DFT results

compound; symmetry; theory; ΔHf [eV/atom]
Y6AuSe5; C2/m, #12; PET-MAD-S 1.6 (machine-learned potential); -1.85